DFT results

Ta(CH3)2(NH)Cl2/ε-TaN(10-11) (N-terminated surface) by rev-vdW-DF2 (remark: some starts fell apart, so it may be short-lived) -> shortest bond from adsorbate Ta to surface N 2.10 Å, shortest bond from adsorbate Ta to surface Ta 3.02 Å, shortest bond from adsorbate Cl to surface Ta 2.47 Å, shortest bond from adsorbate N to surface Ta 2.13 Å, Ta-C bond length within the adsorbate 2.20 Å, longest Ta-Cl bond length within the adsorbate 2.59 Å